Simulation summary

Rh2ZnSi2 (P4/mbm) | HISS (remark: doubtful: it relaxed to a cell whose proportions differ from the given one's by over 8%) | theoretical energy band gap 0.00 eV
Ge3Ga3Sb3SeS2 (P31m), +2% uniaxial strain along [11-20] | HISS | theoretical E_g (direct) 1.019 eV
Cd₄SSeTe₂ (#8) | HSEsol | theoretical energy band gap 0.90 eV
ThCaI₆ (#12) | rev-vdW-DF2 (remark: doubtful: it includes the strain energy of another functional's geometry) | formation energy per atom -1.68 eV per atom